Calculations on PtCl₂(CO)₂ adsorbate on the Si-terminated (011) surface of PtSi (axis setting b < a < c) precovered with 5.7 I atoms per nm² (in-plane cell area 1.58 nm²) with rev-vdW-DF2 (remark: this method missed its lab check on clean surfaces; the surface itself rearranges; it may split as it lands) yield a surface binding energy of the adsorbate, E_b (negative if bound) of -0.53 eV.

Calculations on a surface Co atom (bonded to 9 Co, and to Cl and Ti of the adsorbate; 0.2 Å above the adsorbate-free surface's top heavy atom) beside the adsorbed product of the step TiCl4 → TiCl3* + Cl* on bare Co(0001) surface (at a coverage of 1.19/nm²) with r²SCAN ΔSCF on r²SCAN+rVV10 geometries (remark: its lab check passed, but had no case like this; the product may have lower forms; about the mean of a spin-split line) yield a XPS chemical shift of Co 2p3/2 from the substrate component of -0.12 eV, a Co 2p3/2 XPS shift due to initial-state effects, measured from the substrate's own peak of -0.17 eV and a screening component of the substrate-referenced cobalt 2p3/2 binding-energy shift of 0.05 eV.

With HISS, we obtain for a Mo vacancy near the interface of amorphous SiO2 on monolayer MoS2 (3.1 Å into the monolayer MoS2 from interface 2, at a site bonded to 6 S, Fermi level at the VBM of monolayer MoS2, against bcc Mo) (remark: one site in one model; includes a wider rearrangement of the stack; not converged with the cell's size; a hybrid's energy for a metal is a doubtful reference; not checked against measurements) an E^f (q = +1) of 7.61 eV.

Calculations on a surface O atom (bonded to H and Ga, and to Ga of the adsorbate; 0.3 Å below the adsorbate-free surface's top heavy atom; one of 2 alike) beside the adsorbed product of the step O-GaMe2* → O-Ga(CH2)* + CH4 (earlier: GaMe3 binds at O-H and loses Me as CH4) on hydroxylated β-Ga2O3(010), with 5.8 terminal OH and 5.8 bridging OH per nm² (coverage 0.73 per nm²) with r²SCAN on r²SCAN+rVV10 geometries (remark: the product may have lower forms) yield an O Bader charge (ground state) of -1.28 e and a final-state partial charge on O from Bader analysis, including the charge of the core hole of -0.79 e.